First-principles data

A neutral missing titanium atom (V(Ti)) in orthorhombic TiNbW₄N₆ (Pmm2) (48 atoms per supercell, pure elements as reference) was studied in AM05 (remark: doubtful: it includes the strain energy of another functional's geometry), where its defect formation enthalpy ΔHf equals 2.21 eV. A neutral missing boron atom (V(B)) (site 1 of 3) in orthorhombic Mo₂Ir₃B₅ (Imm2) (50 atoms per supercell, pure elements as reference) was studied in PBEsol, where its defect formation enthalpy ΔHf equals 1.58 eV. Neutral phosphorus on the gold site (P(Au)) in tetragonal SrAuP (I-4m2) (30 atoms per supercell, pure elements as reference) was studied in HSE06 (remark: doubtful: it includes the strain energy of another functional's geometry), where its defect formation enthalpy ΔHf equals 0.70 eV. A neutral lithium interstitial (Liᵢ) in monoclinic ordered Mg₀.₁₂₅Zn₀.₈₇₅O (C2) (32 atoms per supercell, pure elements as reference) was studied in TM (remark: doubtful: it includes the strain energy of another functional's geometry), where its defect formation enthalpy ΔHf equals -0.48 eV. A neutral Sr interstitial in SrPd3Au2 (P6/mmm) (36-atom cell, from the pure elements) was studied in PET-OMat-S (machine-learned potential), where its defect formation enthalpy ΔHf equals 0.18 eV. Within PBEsol+D3, neutral copper on the calcium site (Cu(Ca)) in hexagonal ordered CaCuP₀.₅As₀.₅ (P-6m2) (24 atoms per supercell, pure elements as reference) (remark: doubtful: it includes the strain energy of another functional's geometry) is found to have a defect formation enthalpy ΔHf of 3.69 eV. Neutral arsenic on the niobium site (As(Nb)) (site 2 of 5) in orthorhombic ordered NbAs₀.₁₂₅P₀.₈₇₅ (Cmm2) (32 atoms per supercell, pure elements as reference) was studied in PBEsol, where its defect formation enthalpy ΔHf equals 4.57 eV. Within PET-MAD-S 1.6 (machine-learned potential), a neutral selenium self-interstitial (Seᵢ) in monoclinic Y₄GeBiSe₂ (P2/m) (32 atoms per supercell, pure elements as reference) is found to have a defect formation enthalpy ΔHf of 0.51 eV.